| formula | space group | system | method | V/N [A^3/atom] |
|---|---|---|---|---|
| AlKSe₂ | I4̄2d, No. 122 | external pressure of 8 GPa | LDA | 21.9 |